Simulation summary

thallium bismuth diselenide in R-3m by HSE06 → computed band gap 0.60 eV
In2K2Te3 in C2/m by an optimally tuned hybrid (PBE-based, with a spin-orbit correction) → computed excess of the least direct gap over the band gap, by the optimally tuned hybrid 0.00 eV
NiGeTeO6 in P-31c by r2SCAN+U → net moment 0.00 μB/atom
alpha-ThSi2-type lanthanum disilicide by PBEsol → net moment 0.00 μB/atom